First-principles data

r²SCAN+rVV10 predicts that orthorhombic La5Au2N2 (Ima2, No. 46) has a K_0 of 71 GPa. DFT (r2SCAN) gives monoclinic Hf6C5 (C2/m, No. 12) a K_0 of 209 GPa. DFT (r2SCAN) predicts that hexagonal Nb3Sb2S6 (P63/mcm, No. 193) has a K_0 of 72 GPa. DFT (r2SCAN) predicts that tetragonal Sc3Ga2Al (P4/mmm, No. 123) has a K_0 of 82 GPa. DFT (r2SCAN) gives orthorhombic cobalt arsenide sulfide (Pca21, No. 29) a K_0 of 143 GPa. DFT (r2SCAN) gives AgGa (Pnma) a K_0 of 85 GPa. DFT (r2SCAN) gives tetragonal Ti5Zn2Ga (I4/mmm, No. 139) a K_0 of 115 GPa. DFT (r2SCAN) gives ScTaCo2Sb2 (Pmn21) a K_0 of 146 GPa.